First-principles data

Task: estimate the HSE06 result for the H-decorated V_N near the interface between Si3N4 and the polar GaN surfaces (5.1 Å into the amorphous Si3N4 from interface 1, the Ga face, (0001), of GaN against Si3N4) (remark: one site in one model; includes a wider rearrangement of the stack; the passivant doesn't stay bonded at the defect; its rebonding leaves an atom further out short of a bond; its depth differs with its charge; not checked against measurements).
Answer: binding energy of H referenced to interstitial H (1.8 Å into the amorphous Si3N4), Fermi energy at mid-gap of GaN, positive = bound -0.36 eV and H binding energy (positive if bound) relative to interstitial H 1.8 Å into amorphous Si3N4, Fermi level at the CBM of GaN 0.18 eV